DFT results

We ran optPBE-vdW on the rubidium gold iodide Rb5AuI4 (No. 139) (+1% (001) biaxial strain) and found that its calculated direct band gap is 3.075 eV.